Simulation summary

DFT-PBE run on NiMnSeTe(112̄0) surface (P3m1), 7.8 Å film (remark: doubtful) finished: average nearest-neighbor distance ⟨dNN⟩ = 2.434 angstrom, slab thickness between the outermost nuclei = 7.611 angstrom, min. internuclear distance = 2.354 angstrom
DFT-r2SCAN run on TiWGe2Si2 (C2), (100) surface, 4.2 Å film finished: workfunction = 4.69 eV
DFT-HSE06 run on ZnPbTe₂ (P6₃mc), 2D sheet, 1 layer finished: computed minimum direct energy gap = 2.173 eV
DFT (LDA) run on MgSiTe3 (R3m), Ge substituting for Si, 1 in 7 (remark: doubtful: it includes the strain energy of another functional's geometry) finished: ΔE_sub = -0.12 eV
LAK run on TaSiC2 (R3m) finished: average DOS within approximately ±0.4 eV of the Fermi level = 0.301 states/eV per atom
DFT (LDA) run on α-caesium bifluoride (I4/mcm) finished: orientationally averaged electronic relative permittivity εr,∞ = 2.176, directionally averaged long-wavelength refractive index = 1.475, birefringence (ne − no) = 0.002
DFT-PBE run on ordered MgSbSe₁.₅S₁.₅, 2D sheet finished: Γ-point frequency of the computational cell's topmost phonon branch = 349.0 cm^-1
DFT-PBEsol run on zinc-blende tin monocarbide finished: V/N = 15.9 A^3/atom
DFT-PBE run on Ag₃LiCl₄(100) surface (C2/m), 12.8 Å film finished: E_vac − E_CBM = 4.32 eV
rev-vdW-DF2 run on ordered GeS₀.₅Se₀.₅ (Pmc2₁), 2D sheet, 2 layers finished: cleavage energy Ecl = 0.49 J/m²
rVV10 run on GaIn₂AsSb₂(010) surface (Imm2), 6.7 Å film (remark: doubtful: it includes the strain energy of another functional's geometry) finished: surface energy = 0.57 J/m²
DFT-PBE run on ordered Sn₁.₅Ge₁.₅N₄ (P6̄), point defect Si_N (next to 2 Ge and 1 Sn), 6.25% Si finished: net spin magnetic moment per cell = 0.926 μB, maximum atom-resolved spin moment = 0.200 μB
DFT-PBEsol run on ordered Si₀.₅Ge₀.₂₅Sn₀.₂₅ (R3m) finished: a-axis lattice constant = 4.064 angstrom, c-axis length = 20.11 angstrom, crystallographic density Dx = 4.289 g/cm³, average nearest-neighbor distance ⟨dNN⟩ = 2.446 angstrom, smallest separation between two non-hydrogen atoms = 2.389 angstrom
PBE+D4 run on 4H-gallium(II) selenide, 2D sheet, 3 layers finished: cleavage energy Ecl = 0.34 J/m²
DFT-PBE run on In₃PSb₂(010) surface (Imm2), 13.4 Å film (remark: doubtful: it includes the strain energy of another functional's geometry) finished: surface energy = 0.35 J/m²
PBE+D3(BJ) run on indium(III) phosphide (P4/nmm), 2D sheet, 1 layer finished: formation enthalpy = 0.36 eV atom⁻¹